DFT results

AlN(0001) covered with ¾ F per top-layer Al, recoil ejection of AlF from the surface, kick along the outward normal to the group AlF as a whole with ligands that it shared with its neighbours, which has 3 Al-N, 1 Al-F and 1 F-Al bonds to the surface and whose Al lies 1.69 Å below the highest atom, 1.00 nm² cell at 0 K by r2SCAN molecular dynamics (remark: not checked against measurements) => kinetic energy left in the outward centre-of-mass motion of AlF₂ once free of the surface, estimated for a recoil of 13.12 eV 0.33 eV, kinetic energy left in the outward centre-of-mass motion of AlF₂ once free of the surface, estimated for a recoil of 13.89 eV 1.09 eV, kinetic energy left in the outward centre-of-mass motion of AlF₂ once free of the surface, estimated for a recoil of 16.88 eV 3.91 eV